Simulation summary

NaI(100)/Te2SO7(010) junction; r²SCAN+rVV10; work of separation 0.199 J/m²; shortest distance across 2.33 Å; interface dipole 0.218 eV
TiO2(110) (P4_2/mnm)/CdSnP2(101); r²SCAN+rVV10 with HSE06 band edges; valence offset (film less substrate) -2.55 eV; conduction offset (film less substrate) -0.373 eV
Ir3MgEr2 [P4/mmm]; r²SCAN; density 14.65 g/cm³; energy above competing phases 60 meV/atom; states at Fermi level 0.31 per eV per atom
Ta(110) on Ti-ended Ti2AlN(0001) (211 MAX structure); r²SCAN+rVV10; work of separation 5.11 J/m²; work of adhesion (at most twice the metal's surface energy) 5.11 J/m²; contact angle 38.1 degrees; spacing 2.44 Å